{"formula": "polar orthorhombic (Pca21) HfO2 with Ba on 3.12% of the cation sites and Nb on 6.25% of the cation sites", "case": "stress-free, one quasi-random Hf29Nb2BaO64 cell, single domain, axis 1 the long one and 3 along the polarization as counted from fluorite", "xc": "PBEsol", "remark": "not checked against measurements", "stress-form piezoelectric constant (e33) [C m⁻²]": -1.43, "stress-form piezoelectric constant (e31) [C m⁻²]": -1.88, "stress-form piezoelectric constant (e32) [C m⁻²]": -1.51, "stress-form piezoelectric constant (e15) [C m⁻²]": -0.21, "stress-form piezoelectric constant (e24) [C m⁻²]": 0.80}
{"formula": "bare Mo(110)", "case": "reaction [C4H10O3P]* + Mo(CO)6 → [C4H10O3P]Mo(CO)5* + CO at a full inhibitor layer of butylphosphonic acid (bound by BuPO3H2 → PC4H10O3* + ½ H2; 5.9 per nm²), 1.54 nm² cell", "xc": "rev-vdW-DF2//r2SCAN+rVV10", "remark": "not checked against measurements; from a constrained structure, not a true saddle", "E_TS − E(separated reactants) [eV]": 6.04}